Simulation summary

* the reaction Al(C2H5)3* → Al(C2H5)2* + C2H5* on Al/Sc-terminated Al3Sc(111) precovered with 2.5 Me-amd per nm², 2.03 nm² cell, Me-amd: N,N'-dimethylacetamidinate: harmonic transition-state theory on RPBE//rev-vdW-DF2 (remark: the layer rearranges into a higher form than its reference, and a lower one may exist; may be too fast, as any rise to the separated fragments isn't counted) log₁₀ of the reaction probability per gas-surface collision at 300 °C, without blocking by the layer -21.7
* rutile SnO2 (space group P42/mnm), Fe on Sn's site, net spin 3 μB at charge +1 and 4 μB at charge 0: HISS (remark: a lower electronic state was found; such values missed their lab check) free-to-bound emission linewidth at 0 K (electron capture in charge state +1) 0.59 eV
* the aqueous cleavage of the Si-O bond of Si((CH2)3NH2)(OH)2-OSiH3 (a cluster model of a low-k film or a silane's monolayer) by water (helped by H3PO4), 3 further explicit waters, etchant at 1 mol/L, associative path: B3LYP-D4/C-PCM (remark: this method missed its lab check) G(top) − G(bottom) at 25 °C for the two points that set the ωB97M-V barrier 83.5 kJ mol⁻¹
* H interstitial in an amorphous In-Mg mixed oxide (In:Mg = 5:1 by moles of metal), simulation cell of 145 atoms, sample ID 1: HISS + transition-state theory with r2SCAN prefactors (remark: a learned potential made the glass; the activation energy is too high, to judge by measurements on In-Ga-Zn oxides) activation energy of diffusion for the defect in the +1 charge state, 100–400 °C 1.35 eV, log10 of the Arrhenius prefactor of the diffusivity in cm²/s for charge +1 between 100 and 400 °C -1.7
* p(2×2) asymmetric-dimer phase of clean Si₀.₅Ge₀.₅(100), C atom (bonded to H and 2 C; one of 3 alike) of intact adsorbed pyridine, adsorbed at a surface density of 0.82 × 10¹⁴ per cm²: r2SCAN ΔSCF on r2SCAN+rVV10 geometries (remark: not checked against measurements; one random arrangement of the alloy) initial-state part of the C 1s shift (relative to C bonded to H and 2 C in gaseous pyridine, a mean over 3 such atoms) 1.79 eV
* non-crystalline In-Zn oxide of metal composition In:Zn = 2:1, In atom (with a share of the trapped electrons; neighbours O at 2.12, 2.15, 2.28 and 2.56 Å; nearest metal In at 2.97 Å; 4.5 Å from the defect) at interstitial H (charge -1; as a hydroxyl; nearest metals Zn at 2.5 Å, Zn at 2.6 Å, In at 2.7 Å, In at 2.8 Å and In at 2.9 Å): HSE06 ΔSCF on r2SCAN geometries (remark: not checked against measurements; a learned potential made the glass; metals trap two of the electrons, and in HSE06 such forms are almost never as stable as charge +1; includes a lasting rearrangement of the glass; without the cell's charged background, about 0.2 eV higher per unit of positive charge) ΔBE(In 3d) relative to the In mean in the defect-free film 0.14 eV
* RuOF₄* → RuOF₃* + F* on Ru(0001) precovered with 5.9 CH₃/nm², 1.02 nm² surface supercell: harmonic transition-state theory on r2SCAN+rVV10//rev-vdW-DF2 (remark: the same calculation in rev-vdW-DF2 missed its lab check on clean surfaces' barriers; the saddle has no imaginary mode on a rigid slab; any barrier to entering the layer is left out; may be too fast, as any rise to the separated fragments isn't counted) log₁₀ of the reaction probability per gas-surface collision at 300 °C, without blocking by the layer 0.0
* 4H-CSi (space group P6₃mc), Fᵢ-Sc_Si, 4H host, C1-symmetric defect of net charge 0: PBEsol at r2SCAN's lattice d(F–C) at the defect 1.430 angstrom
* ZrSi₂ (zirconium silicide) (space group Cmcm), Coᵢ: RPBE on r2SCAN geometries (remark: not checked against measurements) heat of solution of Co from bulk cobalt -1.24 eV
* dissociation of adsorbed Ni(CH₂CHCH₂)₂ into adsorbed Ni(CH₂CHCH₂)(CH₂CHCH) and H on Ni/Si-terminated NiSi(111) with 5.2 preadsorbed I atoms per nm², 1.16 nm² surface supercell: RPBE//rev-vdW-DF2 (remark: the layer rearranges into a higher form than its reference, and a lower one may exist; the reactant is unbound in this method, so this means little) activation energy (Ea) relative to the adsorbed reactant state 1.09 eV
* Si-I, N_Si-Au_Si, net spin moment: 1 μB for charge +1, 2 μB for charge 0: DD-r2SCAN (remark: the spin is unsure; such values missed their lab check) E(q = +1, Req of q = 0) − E(q = +1, Req of q = +1) 0.10 eV, SHR in charge state +1, from the geometry of charge state 0 5.2, effective phonon frequency ħΩ for charge state +1 in the +1/0 configuration coordinate diagram 19 meV, E(q = 0, Req of q = +1) − E(q = 0, Req of q = 0) 0.11 eV, SHR in charge state 0, from the geometry of charge state +1 5.7, effective phonon frequency ħΩ for charge state 0 in the +1/0 configuration coordinate diagram 19 meV
* shorted capacitor of tetragonal (P42/nmc) ZrO2 (100) between RuAl(110) electrodes, 8 cation planes thick, clamped to the polar phase's lattice, pseudocubic indices, fourfold axis in the plane along the polar phase's long axis, CsCl-type RuAl strained to fit the film, abrupt single-domain model, planes counted from an interface, mean of both sides: r2SCAN+rVV10 (remark: not checked against measurements) average Bader charge of the cations in cation plane 1 2.42 e, average Bader charge of the cations in cation plane 2 2.67 e, average Bader charge of the cations in cation plane 3 2.68 e, average Bader charge of the cations in cation plane 4 2.68 e